The V_Si–N complex in CoSi (cobalt monosilicide) (#198) (nitrogen with 3 Co in its first coordination shell) was studied in r2SCAN+rVV10 on rescaled r2SCAN geometries (remark: not checked against measurements), where its binding energy of interstitial nitrogen to the vacancy excluding ZPE (positive for attraction) equals 1.81 eV and its zero-point-corrected vacancy binding energy E<sub>bind</sub> of interstitial N (ZPE from r2SCAN, positive when binding is favorable) equals 1.85 eV.

Within LDA on PBEsol geometries, randomly placed Ta atoms on Mo sites in Mo (Im-3m) (25.0 per 100 lattice sites) is found to have a DOS at E<sub>F</sub> of 0.47 states/(eV atom).